Simulation summary

At the HSE12s level, Y4SbS3 (I4/mmm) (remark: doubtful: the average over energy may be far from the value at the Fermi level itself, and can even change the other way) shows an electronic DOS in a window of about ±0.2 eV centered on the Fermi energy of 0.373 states/eV per atom.
At the DFT-PBEsol level, RhHfP (P-62m) (in the unit cell of TaRhP) shows an electronic DOS in a window of about ±0.2 eV centered on the Fermi energy of 0.499 states/eV per atom.
At the AM05 level, Co3N (P6322) (-0.75% biaxial strain in the (11-20) plane) shows an electronic DOS in a window of about ±0.2 eV centered on the Fermi energy of 1.219 states/eV per atom, a spin polarization near E_F of -42.02 % and a maximum site-projected spin moment of 0.832 Bohr magnetons.
According to DFT (LDA), HfAl2 (Cmmm) has an electronic DOS in a window of about ±0.2 eV centered on the Fermi energy of 0.330 states/eV per atom.
According to r²SCAN+SOC, Ga2Pd2LaBa (P-3m1) has an electronic DOS in a window of about ±0.2 eV centered on the Fermi energy of 0.759 states/eV per atom.
According to DFT (LDA), PtBaAs2 (P2/m) has an electronic DOS in a window of about ±0.2 eV centered on the Fermi energy of 0.133 states/eV per atom.
At the DFT-r2SCAN level, PtLaGeN (P4/nmm) shows an electronic DOS in a window of about ±0.2 eV centered on the Fermi energy of 0.389 states/eV per atom.
At the DFT-PBEsol level, D022 TaNi3 (I4/mmm) (-3.6% biaxial strain in the (001) plane, other dimensions held) shows an electronic DOS in a window of about ±0.2 eV centered on the Fermi energy of 0.343 states/eV per atom, a mean Fermi speed of 4.667 10⁵ m/s, a strain-induced change in total energy of 59.87 meV/atom and an average in-plane stress (tensile positive) of -24.48 GPa.
According to LAK, Al3N2Sb (I-4m2) has an electronic DOS in a window of about ±0.2 eV centered on the Fermi energy of 0.277 states/eV per atom.
At the DFT-r2SCAN level, TaTi2Si3 (Pmmm) shows an electronic DOS in a window of about ±0.2 eV centered on the Fermi energy of 0.590 states/eV per atom and a directionally averaged resistivity–mean free path product of 8.386 10⁻¹⁶ Ω m².
At the DFT-HSE06 level, Sc3LaS4 (Pm-3m) (biaxial ε_∥ = +0.75%, (001) plane) shows an electronic DOS in a window of about ±0.2 eV centered on the Fermi energy of 0.476 states/eV per atom, a strain-induced change in total energy of 1.759 meV/atom and an average in-plane stress (tensile positive) of 1.833 GPa.
According to DFT-HSE06, BiSn2Sr (P4/mmm) has an electronic DOS in a window of about ±0.2 eV centered on the Fermi energy of 0.519 states/eV per atom, a shear modulus (VRH average) of 17.57 GPa, a Young's modulus E in the Hill approximation of 46.39 GPa, a single-crystal elastic constant C11 of 59.81 GPa, a single-crystal elastic constant C12 of 35.84 GPa and a single-crystal elastic constant C13 of 33.95 GPa.
At the HISS level, TiTaGaAl (Pmmm) shows an electronic DOS in a window of about ±0.2 eV centered on the Fermi energy of 0.364 states/eV per atom, a mean Fermi speed of 7.236 10⁵ m/s, a shear modulus (VRH average) of 91.18 GPa, a Young's modulus E in the Hill approximation of 228.7 GPa, a Poisson's ratio (Voigt–Reuss–Hill average) of 0.254 and a longitudinal wave velocity of the polycrystalline aggregate of 5.695 km s⁻¹.
At the vdW-DF-cx level, ZnNiPdCa2 (Imm2) (at a pressure of 20 GPa) shows an electronic DOS in a window of about ±0.2 eV centered on the Fermi energy of 0.439 states/eV per atom.
At the TM level, Pd2YAg (P4/mmm) shows an electronic DOS in a window of about ±0.2 eV centered on the Fermi energy of 0.340 states/eV per atom and a mean Fermi speed of 5.270 10⁵ m/s.
According to DFT (LDA), Co3ZnGe2 (P6/mmm) has an electronic DOS in a window of about ±0.2 eV centered on the Fermi energy of 0.942 states/eV per atom, a spin polarization near E_F of -38.28 % and a maximum site-projected spin moment of 0.255 Bohr magnetons.
According to DFT-r2SCAN, Co2BaSi2 (I4/mmm) has an electronic DOS in a window of about ±0.2 eV centered on the Fermi energy of 0.322 states/eV per atom.
According to rVV10, Mg3Ir2Rh (P4/mmm) (in the unit cell of RhNi2Mg3) has an electronic DOS in a window of about ±0.2 eV centered on the Fermi energy of 0.763 states/eV per atom.
At the DFT-r2SCAN level, In2WTi3 (P4/mmm) shows an electronic DOS in a window of about ±0.2 eV centered on the Fermi energy of 0.580 states/eV per atom, an intraband plasma frequency ω_p (isotropic average) of 2.346 eV, a bare in-plane plasma frequency ω_p,ab of 2.712 eV, a directionally averaged resistivity–mean free path product of 24.25 10⁻¹⁶ Ω m², a ρλ figure of merit for basal-plane transport of 20.95 10⁻¹⁶ Ω m² and a ρ_0 × λ (∥ c) of 35.44 10⁻¹⁶ Ω m².
According to DFT-HSE06, SnZnTi6 (Pm-3) has an electronic DOS in a window of about ±0.2 eV centered on the Fermi energy of 0.763 states/eV per atom, a shear modulus (VRH average) of 68.62 GPa, a Young's modulus E in the Hill approximation of 173.4 GPa, a single-crystal elastic constant C11 of 220.6 GPa, a single-crystal elastic constant C12 of 72.91 GPa and a single-crystal elastic constant C44 of 65.33 GPa.
At the DFT-HSE06 level, MoZr2HfN4 (P3m1) shows an electronic DOS in a window of about ±0.2 eV centered on the Fermi energy of 0.342 states/eV per atom.
According to r²SCAN+rVV10, D019 Mn3Ge has an electronic DOS in a window of about ±0.2 eV centered on the Fermi energy of 0.726 states/eV per atom, a spin polarization near E_F of -28.16 % and a maximum site-projected spin moment of 3.504 Bohr magnetons. Experiment gives Mn3Ge (P63/mmc) an ordered moment of 2.4 μB (D0_19, for Mn, 77 K, composition Mn3.4Ge).
At the r²SCAN+SOC level, Al5CuRh4 (P-6m2) shows an electronic DOS in a window of about ±0.2 eV centered on the Fermi energy of 0.584 states/eV per atom.
At the PBEsol+D3(BJ) level, In2Hg2Sr (I4/mmm) shows an electronic DOS in a window of about ±0.2 eV centered on the Fermi energy of 0.380 states/eV per atom.